Calculated properties

LaHoZn2 (Fm-3m)
functional: PBEsol, fully quasi-harmonic
mean linear thermal expansion coefficient at room temperature (full QHA, PBEsol): 13.1 ppm/°C